When the neutral point defect La<sub>Ni</sub> (6-fold site) in LaZrNi<sub>8</sub>B<sub>2</sub> in P6/mmm, hexagonal (36-atom simulation cell) is calculated with r2SCAN+rVV10, the density of states within about 0.4 eV of the Fermi level is 0.537 states/eV per atom.

When the (0 0 1) surface of TiCo in Cmcm, orthorhombic (7.9-Å-thick slab) is calculated with r2SCAN+rVV10, the work function is 4.47 eV.

When the point defect Pb<sub>Si</sub> in dizirconium silicide in I4/mcm, tetragonal (1/8 substitution) is calculated with r2SCAN, the lattice constant a is 6.679 Å, the lattice constant c is 5.367 Å, the mean distance from the doped site to its 10 nearest neighbours is 2.910 Å and the change in volume per atom is 2.856 %.

When an isolated sheet of HfTiS<sub>2</sub>Se<sub>2</sub> in P2/m, monoclinic (N = 2 layers) is calculated with LDA, the density of states within about 0.2 eV of the Fermi level is 0.129 states/eV per atom.

When the (010) surface of YMoN3 in Pmc21 (11.8 Å film) is calculated with HSE06, the calculated band gap is 2.06 eV.

We ran r2SCAN on a neutral H interstitial in CsCdVCl6 in P312 (27-atom cell) and found that its net spin moment of the cell is 7 μB and its largest spin moment on one atom is 2.231 μB.

We ran PBEsol+D3(BJ) on the point defect Si<sub>Ga</sub> (next to 4 Sb) in Ga<sub>5</sub>PSb<sub>4</sub> in I-4, tetragonal (1/20 substitution) (remark: doubtful: it includes the strain energy of another functional's geometry) and found that its substitution energy is 1.04 eV.

When Pt<sub>3</sub>RhNi<sub>2</sub>Al<sub>6</sub> in I4mm, tetragonal is calculated with r2SCAN+rVV10, the density of states within about 0.4 eV of the Fermi level is 0.364 states/eV per atom.

When Cr substituting for Mg in bridgmanite (MgSiO3) in Pnma (1 in 8) is calculated with HSE06, the calculated gap between filled and empty levels is 3.919 eV, the net spin moment of the cell is 4 μB and the largest spin moment on one atom is 3.691 μB.

When the (0001) surface of V3Ru2Fe2 in R-3m (5.9 Å film) is calculated with r2SCAN (remark: doubtful), the mean distance to the nearest neighbour is 2.455 Å, the distance between the film's outermost nuclei is 4.778 Å and the shortest distance between two atoms is 2.389 Å.

When Ta<sub>3</sub>B<sub>4</sub> in Immm, orthorhombic is calculated with BEEF-vdW, the density of states within about 0.4 eV of the Fermi level is 0.275 states/eV per atom.

When MgAg<sub>2</sub>GeO<sub>4</sub> in I-4, tetragonal is calculated with SevenNet-0 (machine-learned potential), the energy of formation is -1.37 eV/atom.